Computed values

Calculations on Ca2PbWO6 in C2/m with HSEsol yield a hole eff. mass (directional harmonic avg.) of 0.541 m_0, a shear modulus (VRH average) of 38.03 GPa, an E_Hill of 103.1 GPa, a maximum zone-centre phonon frequency ω_max of the modelled cell of 824.3 cm^-1, a Poisson's ratio from the Hill-averaged bulk and shear moduli of 0.355 and an isotropic aggregate V_P of 4.997 km s⁻¹.

With rVV10, we obtain for InGaS2 in R3m a hole eff. mass (directional harmonic avg.) of 0.248 m_0, a shear modulus (VRH average) of 17.89 GPa, an E_Hill of 45.40 GPa, an elastic stiffness c11 of 85.40 GPa and an elastic stiffness c12 of 26.30 GPa.

With r2SCAN, we obtain for LaSH in P-6m2 a hole eff. mass (directional harmonic avg.) of 0.469 m_0.

With r2SCAN, we obtain for LiS2Y in P2/m, No. 10 a hole eff. mass (directional harmonic avg.) of 0.670 m_0.

With PBEsol, we obtain for Br4CsIn2Tl in P2/m, No. 10 (remark: doubtful) a hole eff. mass (directional harmonic avg.) of 1.028 m_0.

With r2SCAN, we obtain for ordered Ga0.5Al0.5P0.25Sb0.5As0.25 in C2, No. 5 a hole eff. mass (directional harmonic avg.) of 0.246 m_0, a maximum zone-centre phonon frequency ω_max of the modelled cell of 402.9 cm^-1 and an energy of mixing ΔE_mix (reference states: Ga2Al2PAs3 and Ga2Al2PSb3, both in space group Fmm2) of 6.837 meV per atom.

With LDA, we obtain for Mg4OP2 in I4/mmm, No. 139 (remark: doubtful) a hole eff. mass (directional harmonic avg.) of 0.559 m_0.

With r2SCAN, we obtain for Ag2S2Se2SiZn in Fmm2, No. 42 a hole eff. mass (directional harmonic avg.) of 0.720 m_0 and a maximum zone-centre phonon frequency ω_max of the modelled cell of 468.0 cm^-1.

With PBEsol, we obtain for Cd4Mg3Se2Te5 in R3m a hole eff. mass (directional harmonic avg.) of 0.287 m_0, a shear modulus (VRH average) of 13.48 GPa, an E_Hill of 36.46 GPa, an elastic stiffness c11 of 63.33 GPa and an elastic stiffness c12 of 32.11 GPa.

With PBEsol, we obtain for Ge2Mg2O8Sn in C2/m, No. 12 a hole eff. mass (directional harmonic avg.) of 2.861 m_0, a shear modulus (VRH average) of 48.81 GPa, an E_Hill of 131.8 GPa, a maximum zone-centre phonon frequency ω_max of the modelled cell of 677.1 cm^-1, a Poisson's ratio from the Hill-averaged bulk and shear moduli of 0.350 and an isotropic aggregate V_P of 6.432 km s⁻¹.

Calculations on Al4AsSb3 in Pmm2 with rMS-RPBEl (remark: doubtful) yield a hole eff. mass (directional harmonic avg.) of 0.218 m_0.

With r2SCAN, we obtain for ordered CaAl0.5Ga0.5NbO5 in C2, No. 5 a hole eff. mass (directional harmonic avg.) of 2.479 m_0.

Calculations on Cu2NaSe4V in P-42m, No. 111 with PBEsol (remark: doubtful) yield a hole eff. mass (directional harmonic avg.) of 0.655 m_0.

Calculations on ZrSiC2 in P63mc with r2SCAN+rVV10 yield a hole eff. mass (directional harmonic avg.) of 0.287 m_0.

With AM05, we obtain for IrPTi in F-43m, No. 216 a hole eff. mass (directional harmonic avg.) of 0.489 m_0.

Calculations on ordered Ga2SeTe1.5S0.5 in P1, No. 1 with PBEsol (remark: doubtful) yield a hole eff. mass (directional harmonic avg.) of 0.711 m_0.